Computed values

Crystal & Space group & Method & Surface energy [J/m²] \\
\hline
C12 Cs1 Mo3 O6 Ti12(0001) slab & P-62m & r²SCAN & 0.35 \\
Li1 O4 Si1 Ti1(110) slab & P4122 & r²SCAN & 1.21 \\